[DFT (r2SCAN)] amorphous Ga-Zn oxide (Ga:Zn = 1:1), O atom (bonded to 1 Ga and 2 Zn; 3.34 Å from the defect) at interstitial H (charge -1; as H on metal; nearest metals Ga at 1.5 Å, Zn at 2.8 Å, Zn at 2.9 Å, Ga at 3.1 Å and Ga at 3.2 Å) (remark: not checked against measurements; a learned potential made the glass; usually not the lowest form at this charge; without the cell's charged background, about 0.2 eV higher per unit of positive charge; with the core hole its sign may differ): O 1s binding energy shift in the initial-state approximation, relative to the O mean in the pristine film = -0.45 eV, O 1s BE shift (initial state only, same atom, defective minus pristine) = 0.08 eV
[DD-r2SCAN] rutile SnO₂ (space group P4₂/mnm), substitutional vanadium on the Sn site, in its lowest form at each charge (remark: not checked against measurements): transition level ε(0/1−) measured from the VBM = 3.17 eV, pressure coefficient of the (0/-1) charge transition level with respect to the valence band edge = 30 meV/GPa, ∂(E_CBM − ε(0/-1))/∂P = 24 meV/GPa
[optB88-vdW//rev-vdW-DF2] CH₃CH₂OH(ads) → CH₂CH₂OH(ads) + H(ads) on Mo(110) at a CO precoverage of 10.7 nm⁻², 1.12 nm² cell (remark: not checked against measurements): reaction energy with each species adsorbed separately = 0.34 eV
[harmonic transition-state theory on r2SCAN+rVV10//rev-vdW-DF2] CHOH* → CH* + OH* on aluminum-terminated D0₂₃-phase ZrAl₃(110) (remark: the same calculation in rev-vdW-DF2 missed its lab check on barriers): decadic logarithm of the forward rate coefficient in s⁻¹ at 200 °C = 11.4, decadic logarithm of the forward rate coefficient in s⁻¹ at 300 °C = 11.5, decadic logarithm of the forward rate coefficient in s⁻¹ at 400 °C = 11.7, log10 of the backward rate constant in site⁻¹ s⁻¹ at 300 °C and unit coverages = -10.8